Mg3Cd4S5Se2 [R3m, rhombohedral] | DFT (PBEsol) | mean electron effective mass 0.17 m_e
CsYBiH [P3m1] | r²SCAN+D3(BJ)-ATM (remark: doubtful) | mean electron effective mass 2.75 m_e
SrZnAsH [P3m1, trigonal] | r2SCAN meta-GGA (remark: doubtful: two programs disagree under PBEsol) | mean electron effective mass 0.16 m_e
Al4SeS5 [Cm, monoclinic] | r²SCAN+D3(BJ) (remark: doubtful) | mean electron effective mass 0.41 m_e
Al3PAsSb [C222] | r2SCAN meta-GGA | mean electron effective mass 0.25 m_e
Ba3O2S [P-3m1] | DFT (PBEsol) | mean electron effective mass 0.47 m_e
Mg4CdS5 [R3m] | r2SCAN meta-GGA | mean electron effective mass 0.28 m_e
Li2MgZrSe4 [P2/m, monoclinic] | r²SCAN+rVV10 | mean electron effective mass 0.44 m_e
In2Ga3AlP6 [P-4m2, tetragonal] | LAK (remark: doubtful) | mean electron effective mass 0.39 m_e
KSbS [P21/m, monoclinic] | DFT-LDA | mean electron effective mass 0.18 m_e
BaCd3Se4 [P63/mmc, hexagonal] | TASK | mean electron effective mass 0.28 m_e
BiSbIn2S6 [Pm, monoclinic] | r2SCAN meta-GGA | mean electron effective mass 0.32 m_e
HfTiN2O [I4mm] | PBEsol+U (remark: doubtful) | mean electron effective mass 0.36 m_e
Mg4GeTe3S2 [Cm, monoclinic] | EV93 | mean electron effective mass 0.36 m_e
lanthanum oxyorthosilicate [I41/amd, tetragonal] | mBEEF | mean electron effective mass 0.75 m_e
NbVMoO8 [Cm, monoclinic] | DFT (PBEsol) | mean electron effective mass 1.05 m_e
NaAuPbTe2 [P2/c, monoclinic] | DFT (PBEsol) | mean electron effective mass 0.25 m_e
NaCuS [P4/nmm] | r2SCAN meta-GGA | mean electron effective mass 0.19 m_e
In2AlGaSe4 [C2, monoclinic] | r²SCAN+rVV10 | mean electron effective mass 0.29 m_e
Sr4N2HI [R-3m, rhombohedral] | DFT-LDA | mean electron effective mass 0.72 m_e
Mg2CuInSe4 [Cm, monoclinic] | r2SCAN meta-GGA (remark: doubtful: the gap is so narrow that the bands may be inverted) | mean electron effective mass 0.10 m_e
InGaSSe2 [Cc, monoclinic] | N12 | mean electron effective mass 0.25 m_e
ZnIn2GeO6 [R-3, rhombohedral] | r2SCAN meta-GGA | mean electron effective mass 0.21 m_e
ScAlNb2O8 [P2, monoclinic] | DFT (PBEsol) | mean electron effective mass 2.56 m_e
SnGe2O6 [Ima2] | HISS | mean electron effective mass 0.38 m_e
TiAs2O6F2 [P-3] | r2SCAN meta-GGA (remark: doubtful) | mean electron effective mass 2.09 m_e
LaAsO3 [R3m, rhombohedral] | r2SCAN meta-GGA | mean electron effective mass 1.01 m_e
Bi2S2BrI [Pmm2, orthorhombic] | r²SCAN+D4 | mean electron effective mass 0.20 m_e
Li3CuCl4 [R3m, rhombohedral] | r2SCAN meta-GGA | mean electron effective mass 0.47 m_e
Sc4InN5 [I4/m, tetragonal] | GAM | mean electron effective mass 0.55 m_e
Cd4Zn3S5Te2 [R3m, rhombohedral] | HSE06 hybrid DFT | mean electron effective mass 0.14 m_e
MgSiPAs [Cc, monoclinic] | r²SCAN+D4 | mean electron effective mass 0.35 m_e